formula	symmetry	case	method	result
GaMgLa	P-62m	partner: Mg(0001), face: (1 1 1)	r²SCAN	r2SCAN work of adhesion to Mg(0001) 1.23 J m⁻²; r2SCAN wetting ratio with Mg(0001) 1.005
HfSc5C4	C2/m	partner: Mg(0001), face: (-1 1 2)	r²SCAN	r2SCAN work of adhesion to Mg(0001) 1.21 J m⁻²; r2SCAN wetting ratio with Mg(0001) 0.99; specific interfacial energy in contact with magnesium (0001) using the r2SCAN functional 0.71 J m⁻²
Hf4C3O	Cmmm	-	r²SCAN	r2SCAN work of adhesion to Mg(0001) 1.06 J m⁻²; specific interfacial energy in contact with magnesium (0001) using the r2SCAN functional 1.31 J m⁻²; r2SCAN wetting ratio with Mg(0001) 0.87